{"formula": "LiBaSrOsO6", "sg": "F-43m", "case": "(331) surface", "xc": "DFT (r2SCAN)", "surface formation energy [J/m2]": 0.74}